First-principles data

According to r2SCAN meta-GGA, α-O6P2Zn has an elastic constant (C11) of 143 GPa, an elastic constant (C12) of 49.4 GPa, an elastic constant (C13) of 53.9 GPa, an elastic constant (C22) of 120 GPa, an elastic constant (C23) of 58.6 GPa and an elastic constant (C33) of 214 GPa. According to r2SCAN meta-GGA, HfN6Sc5 (C2/m) has an elastic constant (C11) of 463 GPa, an elastic constant (C12) of 107 GPa, an elastic constant (C13) of 103 GPa, an elastic constant (C22) of 465 GPa, an elastic constant (C23) of 103 GPa and an elastic constant (C33) of 467 GPa.